[PET-MAD, by classical dynamics] ZrTa2B6 (P6/mmm), temperature: 1600: average coefficient of linear thermal expansion between 300 K and 1600 K from MD simulations using a universal machine-learning potential = 10.6 ppm/°C